First-principles data

- amorphous oxide of Ga and Zn in the atomic ratio 1:2, Ga atom (bonded to 4 O; 2.56 Å from the defect) at interstitial H (charge -1; as a hydroxyl; nearest metals Zn at 2.4 Å, Ga at 2.6 Å, Zn at 2.6 Å, Ga at 2.6 Å and Zn at 3.0 Å): HSE06 on r²SCAN geometries (remark: such values missed their lab check; a learned potential made the glass; metals trap two of the electrons, and in HSE06 such forms are almost never as stable as charge +1) quadrupole coupling C_Q of ⁷¹Ga 17.9 MHz
- amorphous indium gallium zinc oxide with an atomic ratio of In:Ga:Zn = 1:2:1, Ga atom (bonded to 6 O; 3.81 Å from the defect) at an O vacancy with one H 2.4 Å away (charge -1; as H on metal; the missing O was bonded to 3 Ga; the metals nearest to the vacant site are Ga at 1.4 Å, Zn at 2.0 Å, Ga at 2.3 Å, Zn at 3.0 Å and Ga at 3.2 Å): r2SCAN meta-GGA (remark: such values missed their lab check; a learned potential made the glass; metals trap two of the electrons, and in HSE06 such forms are almost never as stable as charge +1) quadrupole coupling C_Q of ⁷¹Ga 18.3 MHz, field-gradient asymmetry η 0.48
- amorphous indium gallium zinc oxide with an atomic ratio of In:Ga:Zn = 1:3:6, Ga atom (bonded to 4 O; 3.58 Å from the defect) at an O vacancy (charge +2; the missing O was bonded to 4 Zn; nearest metals Zn at 2.4 Å, Zn at 2.8 Å, Zn at 3.0 Å, Zn at 3.1 Å and Ga at 3.6 Å): r2SCAN meta-GGA (remark: such values missed their lab check; a learned potential made the glass; includes a lasting rearrangement of the glass) quadrupole coupling C_Q of ⁷¹Ga 17.8 MHz, field-gradient asymmetry η 0.29
- amorphous oxide of In and Ga in the atomic ratio 1:5, Ga atom (bonded to 4 O; 3.94 Å from the defect) at an O vacancy holding one H (charge -1; as H on metal; the missing O was bonded to 4 Ga; nearest metals Ga at 1.4 Å, Ga at 1.8 Å, Ga at 2.3 Å, Ga at 2.5 Å and Ga at 3.3 Å): LAK on r²SCAN geometries (remark: such values missed their lab check; a learned potential made the glass; it may ionize in a larger cell; metals trap two of the electrons, and in HSE06 such forms are almost never as stable as charge +1; the sign means little, as η is near 1) quadrupole coupling C_Q of ⁷¹Ga -17.3 MHz
- amorphous oxide of In and Ga in the atomic ratio 3:1, Ga atom (bonded to 5 O; to 4 O without the defect; 3.59 Å from the defect) at an O vacancy with one H 3.7 Å away (charge -1; as H on metal; the missing O was bonded to 2 In and 1 Ga; the metals nearest to the vacant site are In at 2.0 Å, In at 2.0 Å, In at 3.4 Å, In at 3.4 Å and In at 3.5 Å): LAK on r²SCAN geometries (remark: such values missed their lab check; a learned potential made the glass; metals trap two of the electrons, and in HSE06 such forms are almost never as stable as charge +1) quadrupole coupling C_Q of ⁷¹Ga -5.5 MHz
- amorphous oxide of In and Ga in the atomic ratio 1:2, Ga atom (bonded to 4 O at 1.80 to 1.93 Å), defect-free, melt-quenched sample 4: r2SCAN meta-GGA (remark: such values missed their lab check; a learned potential made the glass) quadrupole coupling C_Q of ⁷¹Ga -23.3 MHz, field-gradient asymmetry η 0.89
- amorphous Ga<sub>2</sub>O<sub>3</sub>, Ga atom (bonded to 5 O; 3.88 Å from the defect) at an O vacancy holding two H (charge +2; as one H on metal and a hydroxyl; the missing O was bonded to 3 Ga; nearest metals Ga at 1.8 Å, Ga at 1.8 Å, Ga at 2.3 Å, Ga at 2.9 Å and Ga at 3.3 Å): HSE06 on r²SCAN geometries (remark: such values missed their lab check; a learned potential made the glass) quadrupole coupling C_Q of ⁷¹Ga -32.0 MHz
- amorphous indium gallium zinc oxide with an atomic ratio of In:Ga:Zn = 2:3:1, Ga atom (bonded to 4 O; to 5 O without the defect; 3.14 Å from the defect) at interstitial H (charge -1; as a hydroxyl; nearest metals In at 2.6 Å, Ga at 2.6 Å, In at 2.7 Å, Ga at 2.8 Å and In at 2.8 Å): HSE06 on r²SCAN geometries (remark: such values missed their lab check; a learned potential made the glass; metals trap two of the electrons, and in HSE06 such forms are almost never as stable as charge +1; includes a lasting rearrangement of the glass) quadrupole coupling C_Q of ⁷¹Ga -16.3 MHz
- amorphous indium gallium zinc oxide with an atomic ratio of In:Ga:Zn = 3:2:1, Ga atom (bonded to 4 O; 3.55 Å from the defect) at an O vacancy (charge 0; the missing O was bonded to 1 In, 2 Ga and 1 Zn; nearest metals In at 1.6 Å, Ga at 1.6 Å, Ga at 2.7 Å, Zn at 3.1 Å and Ga at 3.2 Å): LAK on r²SCAN geometries (remark: such values missed their lab check; a learned potential made the glass; the structure isn't a minimum in HSE06) quadrupole coupling C_Q of ⁷¹Ga 8.3 MHz
- amorphous Ga-Zn oxide (Ga:Zn = 1:1), Ga atom (bonded to 5 O; 2.59 Å from the defect) at interstitial H (charge -1; as a hydroxyl; nearest metals Ga at 2.5 Å, Ga at 2.6 Å, Zn at 2.6 Å, Zn at 2.9 Å and Zn at 3.4 Å): HSE06 on r²SCAN geometries (remark: such values missed their lab check; a learned potential made the glass; metals trap two of the electrons; includes a lasting rearrangement of the glass) quadrupole coupling C_Q of ⁷¹Ga -5.3 MHz
- amorphous indium gallium zinc oxide with an atomic ratio of In:Ga:Zn = 3:1:2, Ga atom (bonded to 4 O; 3.27 Å from the defect) at two interstitial H from a split H2 (charge 0; as one H on metal and a hydroxyl; the metals nearest to either H are Zn at 1.6 Å, Zn at 1.9 Å, Ga at 2.3 Å, Zn at 2.5 Å and In at 2.7 Å): LAK on r²SCAN geometries (remark: such values missed their lab check; a learned potential made the glass; includes a lasting rearrangement of the glass) quadrupole coupling C_Q of ⁷¹Ga 16.9 MHz
- amorphous oxide of Ga and Zn in the atomic ratio 5:1, Ga atom (bonded to 4 O and 1 H; to 4 O without the defect; 1.78 Å from the defect) at an O vacancy holding two H (charge 0; as two H on metals; the missing O was bonded to 3 Ga; nearest metals Ga at 1.7 Å, Ga at 1.9 Å, Ga at 2.0 Å, Ga at 3.2 Å and Zn at 3.2 Å): HSE06 on r²SCAN geometries (remark: such values missed their lab check; a learned potential made the glass; includes a lasting rearrangement of the glass) quadrupole coupling C_Q of ⁷¹Ga 19.1 MHz
- amorphous oxide of Ga and Zn in the atomic ratio 2:1, Ga atom (bonded to 4 O; 3.53 Å from the defect) at interstitial H (charge -1; as H on metal; nearest metals Ga at 1.6 Å, Ga at 3.3 Å, Ga at 3.4 Å, Ga at 3.5 Å and Ga at 3.5 Å): LAK on r²SCAN geometries (remark: such values missed their lab check; a learned potential made the glass; usually not the lowest form at this charge) quadrupole coupling C_Q of ⁷¹Ga -14.6 MHz
- amorphous InGaZnO<sub>4</sub>, Ga atom (bonded to 4 O; 3.54 Å from the defect) at an O vacancy with one H 2.1 Å away (charge -1; as H on metal; the missing O was bonded to 1 Ga and 2 Zn; the metals nearest to the vacant site are Zn at 1.4 Å, Ga at 1.6 Å, Zn at 2.8 Å, Zn at 3.4 Å and Zn at 3.6 Å): HSE06 on r²SCAN geometries (remark: such values missed their lab check; a learned potential made the glass; metals trap two of the electrons, and in HSE06 such forms are almost never as stable as charge +1) quadrupole coupling C_Q of ⁷¹Ga 21.1 MHz
- amorphous In-Ga oxide (In:Ga = 1:1), Ga atom (bonded to 5 O at 1.85 to 2.09 Å), defect-free, quenched sample 6: r2SCAN meta-GGA (remark: such values missed their lab check; a learned potential made the glass) quadrupole coupling C_Q of ⁷¹Ga -16.6 MHz, field-gradient asymmetry η 0.61
- amorphous In-Ga-Zn oxide (In:Ga:Zn = 1:4:1), Ga atom (with a share of the trapped electrons; neighbours O at 1.91, 1.98 and 2.02 Å; nearest metal Ga at 2.65 Å; 1.55 Å from the defect) at an O vacancy holding one H (charge -1; as H on metal; the missing O was bonded to 2 Ga and 1 Zn; nearest metals Ga at 1.5 Å, Ga at 1.5 Å, Zn at 2.1 Å, Zn at 3.5 Å and Zn at 3.6 Å): HSE06 on r²SCAN geometries (remark: such values missed their lab check; a learned potential made the glass; metals trap two of the electrons, and in HSE06 such forms are almost never as stable as charge +1) quadrupole coupling C_Q of ⁷¹Ga -29.2 MHz, field-gradient asymmetry η 0.21
- amorphous indium gallium zinc oxide with an atomic ratio of In:Ga:Zn = 4:1:1, Ga atom (bonded to 4 O; 3.94 Å from the defect) at an O vacancy (charge 0; the missing O was bonded to 4 In; nearest metals In at 1.6 Å, In at 1.9 Å, In at 2.0 Å, In at 2.7 Å and In at 3.6 Å): HSE06 on r²SCAN geometries (remark: such values missed their lab check; a learned potential made the glass) quadrupole coupling C_Q of ⁷¹Ga 21.1 MHz
- amorphous oxide of In and Ga in the atomic ratio 2:1, Ga atom (bonded to 4 O; 3.21 Å from the defect) at an O vacancy (charge 0; the missing O was bonded to 1 In and 2 Ga; nearest metals In at 1.5 Å, Ga at 1.9 Å, In at 3.2 Å, Ga at 3.2 Å and Ga at 3.4 Å): LAK on r²SCAN geometries (remark: such values missed their lab check; a learned potential made the glass; includes a lasting rearrangement of the glass) quadrupole coupling C_Q of ⁷¹Ga 17.0 MHz
- amorphous indium gallium zinc oxide with an atomic ratio of In:Ga:Zn = 3:1:1, Ga atom (bonded to 4 O; 3.55 Å from the defect) at interstitial H (charge -1; as a hydroxyl; nearest metals In at 2.7 Å, In at 2.7 Å, In at 2.7 Å, In at 2.8 Å and Ga at 3.1 Å): LAK on r²SCAN geometries (remark: such values missed their lab check; a learned potential made the glass; metals trap two of the electrons, and in HSE06 such forms are almost never as stable as charge +1; includes a lasting rearrangement of the glass; the sign means little, as η is near 1) quadrupole coupling C_Q of ⁷¹Ga 11.4 MHz
- amorphous indium gallium zinc oxide with an atomic ratio of In:Ga:Zn = 1:3:2, Ga atom (bonded to 4 O; 3.91 Å from the defect) at an O vacancy (charge 0; the missing O was bonded to 1 In, 1 Ga and 2 Zn; nearest metals In at 1.5 Å, Zn at 1.8 Å, Ga at 2.0 Å, Zn at 2.5 Å and Ga at 3.6 Å): r2SCAN meta-GGA (remark: such values missed their lab check; a learned potential made the glass) quadrupole coupling C_Q of ⁷¹Ga 8.2 MHz, field-gradient asymmetry η 0.89